Simulation summary

Q: What does ωB97X-D3(BJ) give for the transition state of the gas-phase oxidative addition Mo(CH2CHCH2)Cp(CO) + H2O → MoH(CH2CHCH2)Cp(OH)(CO) (reaction path with spin multiplicity 1)?
A: The r_O–H (breaking bond) is 1.43 Å, the Mayer bond order of the scissile oxygen–hydrogen bond is 0.28, the r(Mo–O) for the bond being formed is 2.15 Å, the Mo–O Mayer bond order (forming bond) is 0.64, the r(Mo–H) for the bond being formed is 1.74 Å and the Mo–H Mayer bond order (forming bond) is 0.43.

Task: estimate the ωB97X-D3(BJ) result for the transition state of the gas-phase oxidative addition IrCp(CO) + H2O → IrHCp(OH)(CO) (on the triplet potential energy surface).
Answer: r_O–H (breaking bond) 2.06 Å, Mayer bond order of the scissile oxygen–hydrogen bond 0.09, r(Ir–O) for the bond being formed 2.91 Å, Ir–O Mayer bond order (forming bond) 0.18, r(Ir–H) for the bond being formed 1.61 Å and Ir–H Mayer bond order (forming bond) 0.84

Q: What does ωB97X-D3(BJ) give for the transition structure for RhH(CH2CHCH2)(OH)(CO) formation from Rh(CH2CHCH2)(CO) and H2O by gas-phase oxidative addition (reaction path with spin multiplicity 1)?
A: The r_O–H (breaking bond) is 1.58 Å, the Mayer bond order of the scissile oxygen–hydrogen bond is 0.28, the r(Rh–O) for the bond being formed is 2.05 Å, the Rh–O Mayer bond order (forming bond) is 0.61, the r(Rh–H) for the bond being formed is 1.53 Å and the Rh–H Mayer bond order (forming bond) is 0.72.

Task: estimate the ωB97X-D3(BJ) result for the transition structure for RuH(CH3O)(CO)4 formation from Ru(CO)4 and CH3OH by gas-phase oxidative addition (reaction path with spin multiplicity 1).
Answer: r_O–H (breaking bond) 1.41 Å, Mayer bond order of the scissile oxygen–hydrogen bond 0.27, r(Ru–O) for the bond being formed 2.13 Å, Ru–O Mayer bond order (forming bond) 0.44, r(Ru–H) for the bond being formed 1.67 Å and Ru–H Mayer bond order (forming bond) 0.60

Task: estimate the ωB97X-D3(BJ) result for the gas-phase conversion of the N,N'-dimethylacetamidinate complex Rh(Me-amd)(CO) to RhH(Me-amd)(OH)(CO) by oxidative addition of H2O (Me-amd: N,N'-dimethylacetamidinate).
Answer: internuclear distance R(O-H) of the ruptured bond in the reaction product 2.79 Å, O–H Mayer bond order in the product (broken bond) 0.00, distance between the newly bonded Rh and O atoms in the product 1.95 Å, Mayer bond order of the product's new rhodium–oxygen bond 0.86, distance between the newly bonded Rh and H atoms in the product 1.50 Å and Mayer bond order of the product's new rhodium–hydrogen bond 0.95

Q: What does ωB97X-D3(BJ) give for the transition state of the gas-phase oxidative addition WCp2 + H2O → WHCp2(OH) (reaction path with spin multiplicity 1)?
A: The r_O–H (breaking bond) is 1.25 Å, the Mayer bond order of the scissile oxygen–hydrogen bond is 0.44, the r(W–O) for the bond being formed is 2.23 Å, the W–O Mayer bond order (forming bond) is 0.46, the r(W–H) for the bond being formed is 1.82 Å and the W–H Mayer bond order (forming bond) is 0.45.

Q: What does ωB97X-D3(BJ) give for the transition state of the gas-phase oxidative addition Ru(dmbd)(CO)2 + H2O → RuH(dmbd)(OH)(CO)2 (singlet path; dmbd: 2,3-dimethylbutadiene)?
A: The r_O–H (breaking bond) is 1.56 Å, the Mayer bond order of the scissile oxygen–hydrogen bond is 0.23, the r(Ru–O) for the bond being formed is 2.14 Å, the Ru–O Mayer bond order (forming bond) is 0.62, the r(Ru–H) for the bond being formed is 1.59 Å and the Ru–H Mayer bond order (forming bond) is 0.63.

Q: What does ωB97X-D3(BJ) give for gaseous HOBr⁺ (doublet, cation of: hypobromous acid)?
A: The internuclear separation R(O–H) is 0.985 Å, the internuclear separation R(O–Br) is 1.709 Å and the Br–O–H angle is 110 degrees.

Q: What does ωB97X-D3(BJ) give for the bimolecular oxidative-addition reaction between Ni(CO)3(g) and CH3OH(g) producing NiH(CH3O)(CO)3(g) (remark: the path may end in a higher isomer of the product)?
A: The internuclear distance R(O-H) of the ruptured bond in the reaction product is 3.33 Å, the O–H Mayer bond order in the product (broken bond) is 0.06, the distance between the newly bonded Ni and O atoms in the product is 1.87 Å, the Mayer bond order of the product's new nickel–oxygen bond is 0.77, the distance between the newly bonded Ni and H atoms in the product is 1.46 Å and the Mayer bond order of the product's new nickel–hydrogen bond is 0.79.

Q: What does ωB97X-D3(BJ) give for the gas-phase oxidative addition Pt(CH3)2(cod) + H2O → PtH(CH3)2(cod)(OH) (cod: 1,5-cyclooctadiene) (remark: the path may end in a higher isomer of the product)?
A: The internuclear distance R(O-H) of the ruptured bond in the reaction product is 3.65 Å, the O–H Mayer bond order in the product (broken bond) is 0.07, the distance between the newly bonded Pt and O atoms in the product is 2.10 Å, the Mayer bond order of the product's new platinum–oxygen bond is 0.71, the distance between the newly bonded Pt and H atoms in the product is 1.57 Å and the Mayer bond order of the product's new platinum–hydrogen bond is 0.84.

Task: estimate the ωB97X-D3(BJ) result for the transition state of the gas-phase oxidative addition Ir(acac)(CO)2 + CH3OH → IrH(CH3O)(acac)(CO)2 (singlet path; acac: acetylacetonate).
Answer: r_O–H (breaking bond) 1.37 Å, Mayer bond order of the scissile oxygen–hydrogen bond 0.35, r(Ir–O) for the bond being formed 2.10 Å, Ir–O Mayer bond order (forming bond) 0.48, r(Ir–H) for the bond being formed 1.65 Å and Ir–H Mayer bond order (forming bond) 0.60

Q: What does ωB97X-D3(BJ) give for the gas-phase oxidative addition Ir(CH2CHCH2)(CO)3 + H2O → IrH(CH2CHCH2)(OH)(CO)3?
A: The internuclear distance R(O-H) of the ruptured bond in the reaction product is 2.61 Å, the O–H Mayer bond order in the product (broken bond) is 0.00, the distance between the newly bonded Ir and O atoms in the product is 2.04 Å, the Mayer bond order of the product's new iridium–oxygen bond is 0.74, the distance between the newly bonded Ir and H atoms in the product is 1.65 Å and the Mayer bond order of the product's new iridium–hydrogen bond is 0.73.